Simulation summary

## [La(C5H7O2)(OH)(H2O)4]+ in water, distorted pentagonal bipyramidal, singlet, ligand bound by 2 carbonyl O; ligand, in any protonation state: acetylacetonate
ωB97M-V/SMD//B3LYP-D4 with no outer waters results
intrinsic atomic orbital charge on La: 1.65 e
intrinsic atomic orbital charge on the acetylacetonate ligand: -0.57 e
mean intrinsic atomic orbital charge per water ligand: 0.13 e
intrinsic atomic orbital charge on the hydroxide ligand: -0.59 e
intrinsic atomic orbital charge on the most positive H: 0.426 e